{"formula": "α-cristobalite SiO2 (101) with silanol number αOH = 4.9 nm⁻² (single silanols)", "case": "C atom (in C9H24HfN3; bonded to 3 H and N; one of 3 alike) of the adsorbed product of the step O-H* + Hf(NEtMe)4 → O-Hf(NEtMe)3* + HNEtMe, coverage 0.61 per nm²", "xc": "PBEsol ΔSCF on r2SCAN+rVV10 geometries", "remark": "not checked against measurements; the product may have lower forms", "C 1s core-level shift (CLS) vs. C bonded to 3 H and N in gas-phase TEMAH, averaged over 4 such atoms [eV]": -0.27}
{"formula": "amorphous HfO2 with 6.7 OH per nm²", "case": "C atom (in C12H33HfN4; bonded to 2 H, N and C; C-N 1.48 Å, C-C 1.51 Å) of reacted Hf(NEtMe)4 (turned into C12H33HfN4 (with H from the slab, on O)), coverage 0.42 per nm²", "xc": "r2SCAN ΔSCF on r2SCAN+rVV10 geometries", "remark": "not checked against measurements; one small patch, and a learned potential made the glass; other products may be lower", "EB(C 1s) − EB(C 1s of C bonded to 2 H, N and C in gas-phase Hf(NEtMe)4) [eV]": -0.41, "ΔEIS(C 1s) relative to C bonded to 2 H, N and C in gaseous Hf(NEtMe)4 [eV]": 0.26, "carbon 1s core-level shift, final-state component, relative to C bonded to 2 H, N and C in gaseous TEMAH [eV]": -0.67}